First-principles data

HfC [Fm-3m], Al diffusion via vacancies, on the Hf sublattice, in a pair with one Hf vacancy | DFT-r2SCAN | Bader charge of Al (in the lowest state): 2.43 e | magnetic moment of Al (in the lowest state): 0 μB | relaxation volume (in the lowest state): -2.4 Å³ | shortest Al-C distance (in the lowest state): 2.06 Å
sapphire (Al2O3), Mg–Zr defect pair (MgAl–ZrAl), defect charge of 0 | DFT-r2SCAN | Bader charge of Al (one atom 4.5 Å from the defect's centre): 2.51 e